1. Rb₃Al₃Si₂₀ (Pm3̄n): LAK E_f 0.0 eV/atom
2. Cu₄SnTe₄ (P1̄): r2SCAN+rVV10 E_f -0.1 eV/atom
3. Li₄PbO₄ (Cmcm): r2SCAN meta-GGA crystal density 5.08 g/cm^3, formation energy with respect to competing phases -13 meV per atom, cohesive energy per atom 4.02 eV/atom; vs lab value: density 4.98 g/cm³ (orthorhombic)
4. Mo3CrC3 (P63/mmc): r2SCAN meta-GGA max. atomic moment 1.48 μ_B, net magnetization 0.24 T, magnitude of the spin polarization at the Fermi level 10 %, magnetic energy difference ΔE = E_other − E_FM (lowest-energy other order) 7 meV per magnetic atom